DFT results

| Compound | Symmetry | Case | Theory | Result |
|---|---|---|---|---|
| ordered Cs0.5K0.5Br | R-3m | - | HSE12 | Debye temperature Θ_D from the average sound velocity 134.0 K |
| Nb2ZnC | P6_3/mmc | -1% isotropic strain within the (10-10) plane | HSE | volume 14.3 A^3/atom |